Calculated properties

compound	system	functional	remark	energy relative to the polar Pca21 film [meV per formula unit]
polar orthorhombic (Pca21) HfO2 with Sc on 6.25% of the cation sites and compensating vacancies on 1.56% of the O sites	clamped to the polar phase's (001) plane at +3% biaxial strain, in its own lowest orientation, one quasi-random Hf30Sc2O63 cell	DFT (LDA)	not checked against measurements	-24.5
polar orthorhombic (Pca21) HfO$_{2}$ with La on 6.25% of the cation sites and compensating vacancies on 1.56% of the O sites	polar-phase (111) in-plane lattice, ε$_{∥}$ = +2%, this phase in its lowest-energy epitaxial orientation, single quasirandom Hf$_{30}$La$_{2}$O$_{63}$ supercell	DFT-PBEsol	not checked against measurements	0.0
antipolar Pbca phase of Hf$_{0.5}$Zr$_{0.5}$O$_{2}$ with Y substituted on 12.5% of the cation sites and 3.12% of the O sites vacant for charge compensation	polar-phase (001) in-plane lattice, ε$_{∥}$ = +2%, this phase in its lowest-energy epitaxial orientation, single quasirandom Hf$_{14}$Zr$_{14}$Y$_{4}$O$_{62}$ supercell	HSE06 on r²SCAN+rVV10 geometries	not checked against measurements	-10.7
tetragonal (P42/nmc) Hf0.5Zr0.5O2 with Gd on 12.5% of the cation sites and compensating vacancies on 3.12% of the O sites	clamped to the polar phase's (001) plane at +2% biaxial strain, in its own lowest orientation, one quasi-random Hf14Zr14Gd4O62 cell	DFT-PBEsol	the same calculation in r2SCAN+rVV10 missed its lab check; the tetragonal cell is distorted, and is tetragonal only on average	10.7
polar orthorhombic (Pca21) HfO$_{2}$ with Sc on 12.5% of the cation sites and compensating vacancies on 3.12% of the O sites	polar-phase (111) in-plane lattice, ε$_{∥}$ = +2%, this phase in its lowest-energy epitaxial orientation, single quasirandom Hf$_{28}$Sc$_{4}$O$_{62}$ supercell	r²SCAN+rVV10	not checked against measurements	0.0
HfO$_{2}$:Ti (Pca2₁, Ti on 12.5% of cation sites)	polar-phase (001) in-plane lattice, ε$_{∥}$ = +2%, this phase in its lowest-energy epitaxial orientation, single quasirandom Hf$_{28}$Ti$_{4}$O$_{64}$ supercell	DFT (LDA)	not checked against measurements	-13.1
O-deficient, Nd-doped monoclinic ZrO$_{2}$ (P21/c), 6.25% of cation sites holding Nd and 1.56% of O sites empty for charge neutrality	polar-phase (001) in-plane lattice, ε$_{∥}$ = +2%, this phase in its lowest-energy epitaxial orientation, single quasirandom Zr$_{30}$Nd$_{2}$O$_{63}$ supercell	DFT (LDA)	not checked against measurements	-46.6
O-deficient, Ga-doped monoclinic ZrO$_{2}$ (P21/c), 12.5% of cation sites holding Ga and 3.12% of O sites empty for charge neutrality	polar-phase (111) in-plane lattice, ε$_{∥}$ = 0%, this phase in its lowest-energy epitaxial orientation, single quasirandom Zr$_{28}$Ga$_{4}$O$_{62}$ supercell	r²SCAN+rVV10	not checked against measurements; the polar phase is strongly distorted; the monoclinic phase is strongly distorted	32.5